Computed values

Compound & Symmetry & System & Method & Remark & Result \\
\hline
CuAl2-type Cr$_2$B & - & - & TPSS & - & near-Fermi-level density of states (DOS, window half-width ≈ 0.4 eV) 0.818 states/eV per atom \\
W$_5$Mo (110) & P4/mmm & 8.9 Å film & r²SCAN+SOC & - & work function φ 4.91 eV \\
Sr$_6$Mg$_2$N & Fm-3m & neutral Sr self-interstitial (Sr$_{i}$), 36-atom cell, from the pure elements & OFR2 & doubtful: it includes the strain energy of another functional's geometry & defect formation energy 2.02 eV \\
Nb$_4$AlSnC$_2$ & P-6m2 & B substituting for C (B$_{C}$), 1 in 8 & r2SCAN & - & near-Fermi-level density of states (DOS, window half-width ≈ 0.4 eV) 0.438 states/eV per atom \\